Calculations on rhombohedral ZnMn4S2Te3 (No. 160) with HSE12 yield a magnetization M of 2.00 μB/atom.